Simulation summary

Compound  Space group  System  Functional  Remark  Result
porous organosilicate glass (SiCOH) with a CH3:Si ratio of 2:3 (Si27C18O45H54 model)  -  one H2 molecule, at one cell's bottleneck, centred 1.94 Å from the nearest atom of the undisturbed glass, closest contact H to H 2.32 Å  rev-vdW-DF2 on r2SCAN+rVV10 geometries  not checked against measurements; the glass is a bond-switching model; one of the path's saddles is unconfirmed, so the barrier may be too low  energy barrier for permeation from the gas phase to the highest saddle point on the most favourable path through the glass 0.01 eV; bottleneck energy of the easiest diffusion path through the glass, relative to the most stable site 0.09 eV
amorphous InGaZnO_x (In/Ga/Zn molar ratio 1/2/1)  -  defect-free, quenched sample 4  r2SCAN ΔSCF  such values missed their lab check; a learned potential made the glass  shift of the mean ΔBE (O 1s − In 3d) from its value in crystalline In2O3 0.13 eV; avg. O 1s − Ga 2p BE separation shift (sample minus β-Ga2O3 crystal) -0.24 eV; shift of the mean ΔBE (O 1s − Zn 2p) from its value in crystalline ZnO -0.25 eV
Ga2Ni4La3  C2/m  r2SCAN structure, axes b < c < a  r2SCAN with spin–orbit coupling + Boltzmann transport with a constant mean free path  the same calculation in r2SCAN missed its lab check  directionally averaged low-field Hall coefficient R0 at T = 295 K 1.53 ×10⁻¹⁰ m³/C
Al7BN8  Cm  As on B's site, an ordered alloy  DFT (r2SCAN)  this charge state isn't settled  dNN(As–N) at q = -4 1.98 Å; As dopant offset from the lattice site at q = -4 0.21 Å